First-principles data

Compound & Space group & Case & Functional & Result \\
\hline
NbMo3S4Se4 & P-6m2 & I substituting for Se (next to 3 Nb), 1 in 16 & HSE06+D3(BJ) & electronic density of states near the Fermi level (within about 0.4 eV) 0.137 states/eV per atom \\
Zr4Ta2C5(010) surface & C2/m & 9.7 Å thick film & hybrid DFT (HSE06) & electronic density of states near the Fermi level (within about 0.2 eV) 0.451 states/eV per atom \\
BaOsCoO6 & P312 & - & DFT (r2SCAN) & maximum local spin moment 0.532 μB \\
ordered CaMg0.5Zn1.5 & P63/mmc & substitutional Ag on the Mg site, 1 out of 6 & DFT-LDA & electronic density of states near the Fermi level (within about 0.4 eV) 0.542 states/eV per atom \\